Task: estimate the PBE+D3(BJ) result for Sb$_{\mathrm{i}}$ (q = 0) in Sb$_2$Se$_2$Te [R3m, #160] (35-atom supercell).
Answer: largest shift of a host atom 0.817 Å

Q: What does r2SCAN give for N$_{\mathrm{i}}$ (q = 0) in Ta$_2$NbC$_3$ [P-3m1, #164] (24-atom supercell)?
A: The largest shift of a host atom is 0.198 Å.

Task: estimate the PBEsol result for a neutral P interstitial in AlGaP2 [P4/mmm] (32-atom cell).
Answer: largest shift of a host atom 0.424 Å

Q: What does PBE+D3(BJ) give for a neutral Ga vacancy (site 3 of 4) in Ga4Se3S [P3m1] (under -2.4% of biaxial strain in the (0001) plane, 32-atom cell) (remark: doubtful)?
A: The largest shift of a host atom is 1.301 Å.

Q: What does PBEsol give for a neutral O interstitial in CaIn2O4 [Fd-3m] (28-atom cell)?
A: The largest shift of a host atom is 0.701 Å.

Q: What does PBE give for N$_{\mathrm{i}}$ (q = 0) in In$_4$Ga$_3$AlN$_8$ [P-4, #81] (32-atom supercell)?
A: The largest shift of a host atom is 0.820 Å.

Q: What does PBEsol give for N$_{\mathrm{i}}$ (q = 0) in half-Heusler YNiBi (24-atom supercell)?
A: The largest shift of a host atom is 0.309 Å.

Task: estimate the r2SCAN result for Ba$_{\mathrm{i}}$ (q = 0) in Ba$_3$P$_4$ [Cc, #9] (28-atom supercell).
Answer: largest shift of a host atom 1.947 Å